Simulation summary

Q: What does DFT-HSE06 give for a carbon monovacancy next to a scandium substitutional on silicon in 4H-silicon carbide [P63mc, #186] (hk pair with h on the C sublattice and k on the Si sublattice, net magnetic moment 0 μB when the charge is +1 and 1 μB when it is 0) (remark: such energies were too low in their lab check)?
A: The photon energy of vertical emission on electron capture at charge +1, if radiative is 1.13 eV, the vertical absorption energy for exciting an electron from the defect at charge 0 to the conduction band is 2.10 eV, the vertical PL energy, valence band hole captured by the defect at q = 0 is 1.04 eV and the optical ionization energy (vertical) for hole detrapping from charge +1 is 2.01 eV.

Task: estimate the DD-r2SCAN result for a gallium monovacancy next to a calcium substitutional on gallium in wurtzite gallium(III) nitride [P63mc, #186] (total magnetic moment 2 μB for q = -2 and 1 μB for q = -3) (remark: one charge is never the lowest (negative U); the pair isn't bound at some charges; such values missed their lab check).
Answer: photon energy of vertical emission on electron capture at charge -2, if radiative 0.70 eV, vertical absorption energy for exciting an electron from the defect at charge -3 to the conduction band 1.92 eV, vertical PL energy, valence band hole captured by the defect at q = -3 1.77 eV and optical ionization energy (vertical) for hole detrapping from charge -2 2.99 eV